Computed values

| compound | case | theory | remark | energy of segregation from the film centre (negative if exothermic) [eV per Y] |
|---|---|---|---|---|
| m-HfO2 (-111) slab in vacuum (P21/c, 6 cation layers) | bare, doped with 1 Y for Hf and 1 interstitial H per 44 Å² cell, dopants in the outermost cation layer | r2SCAN on r2SCAN+rVV10 geometries | the same calculation in r2SCAN+rVV10 missed its lab check | -1.943 |